Computed values

Co-Pd compound CoPd3 (P4/nmm, tetragonal) by r2SCAN -> S-wave velocity of the polycrystalline material 2.252 km/s, θ_D^el 313.1 K